diamond cubic Si (Fd-3m), Sb on Si's site next to Zn on Si's site, charge 0, spin 1/2, about Cs symmetry, nucleus: Si with 4 Si at 2.36 to 2.37 Å, 3.81 Å from the atom with the most spin, mean of 2 alike / r²SCAN on HSE06 geometries (remark: probably depends on the cell's size) / net spin on the atom (in its Voronoi cell) 0.027 electrons
4H-SiC (P63mc, No. 186), oxygen–phosphorus defect pair (O_C–P_Si), 4H polytype, charge +2, spin 1/2, on the hexagonal site of C and the quasi-cubic site of Si, about Cs symmetry, nucleus: C with 4 Si at 1.88 to 1.89 Å, 4.58 Å from the atom with the most spin / r²SCAN on HSE06 geometries / net spin on the atom (in its Voronoi cell) 0.021 electrons